DFT results

revPBE gives SnSiS2Se2 (P1) (remark: doubtful: it includes the strain energy of another functional's geometry) an energy of mixing from SiSSe and SnSSe in the P1 structure of -20.95 meV/atom.